Crystal	Space group	Method	Result
hexagonal BaGeSi₃O₉	P-6c2, no. 188	r2SCAN meta-GGA	occupation n_3p per Si atom 0.9; centroid of the occupied Si 3p PDOS (E_VBM = 0) -4.70 eV; occupation n_2p per O atom 5.2; centroid of the occupied O 2p PDOS (E_VBM = 0) -2.88 eV
rhombohedral RbBa₃TaO₆	R-3c, no. 167	r2SCAN meta-GGA	occupation n_2p per O atom 5.2; centroid of the occupied O 2p PDOS (E_VBM = 0) -1.29 eV
tetragonal MoNi₉Zn₂	P4/mmm, no. 123	r2SCAN meta-GGA	occupation n_4d per Mo atom 5.4; Mo 4d-band center vs. EF (occupied states) -3.75 eV; occupation n_3d per Ni atom 8.9; Ni 3d-band center vs. EF (occupied states) -2.07 eV; occupation n_3d per Zn atom 10; Zn 3d-band center vs. EF (occupied states) -7.28 eV
tetragonal CePd₂Si₂	I4/mmm, no. 139	r2SCAN meta-GGA	occupation n_5d per Ce atom 2.3; Ce 5d-band center vs. EF (occupied states) -2.59 eV; occupation n_4f per Ce atom 1.1; Ce 4f-band center vs. EF (occupied states) -0.40 eV; occupation n_4d per Pd atom 9.2; Pd 4d-band center vs. EF (occupied states) -3.73 eV
orthorhombic LaGe₅	Immm, no. 71	r2SCAN meta-GGA	occupation n_4p per Ge atom 2.5; Ge 4p-band center vs. EF (occupied states) -3.32 eV
rhombohedral Ca₆V₂N₆H	R-3, no. 148	r2SCAN meta-GGA	occupation n_3d per V atom 3.4; centroid of the occupied V 3d PDOS (E_VBM = 0) -3.50 eV; occupation n_2p per N atom 4.6; centroid of the occupied N 2p PDOS (E_VBM = 0) -3.61 eV; occupation n_1s per H atom 1.6; centroid of the occupied H 1s PDOS (E_VBM = 0) -4.39 eV
monoclinic TiNb₂S₆	C2/m, no. 12	r2SCAN+rVV10	occupation n_3d per Ti atom 2.7; Ti 3d-band center vs. EF (occupied states) -3.48 eV; occupation n_4d per Nb atom 3.9; occupation n_3p per S atom 4.4; S 3p-band center vs. EF (occupied states) -3.60 eV
monoclinic Sc₄Zn₂In₅	P2/m, no. 10	r2SCAN meta-GGA	occupation n_3d per Sc atom 2.0; Sc 3d-band center vs. EF (occupied states) -1.56 eV; occupation n_3d per Zn atom 9.9; Zn 3d-band center vs. EF (occupied states) -7.48 eV; occupation n_5s per In atom 1.2; In 5s-band center vs. EF (occupied states) -5.72 eV